First-principles data

r²SCAN on r²SCAN+rVV10 geometries predicts that a surface As atom (bonded to Ga and In, and to N of the adsorbate; 1.2 Å above the adsorbate-free surface's top heavy atom) beside reacted NF3 (split into F2N (on As) and F (on Ga and In)) on bare In0.5Ga0.5As(110) (coverage 0.69 per nm²) (remark: the alloy is an ordered stand-in; other products may be lower) has a Bader charge on As in the ground state of 0.03 e and an atoms-in-molecules (AIM) charge on As with the core vacancy present and its charge counted of -0.05 e.
r2SCAN gives a boron-for-gallium substitution adjacent to arsenic on the gallium site in zinc-blende gallium(III) arsenide (space group F-43m, No. 216) (charge +2) a q_Bader(As) for one atom 1.3 Å from the defect center of -0.30 e, a q_Bader(As) for one atom 2.0 Å from the defect center of 0.06 e, a mean QTAIM charge q(As) of 2 atoms 2.9 Å from the centre of the defect of -0.52 e, a mean QTAIM charge q(As) of 2 atoms 3.2 Å from the centre of the defect of -0.42 e, a mean QTAIM charge q(Ga) of 2 atoms 3.4 Å from the centre of the defect of 0.66 e and a q_Bader(As) for one atom 3.9 Å from the defect center of -0.53 e.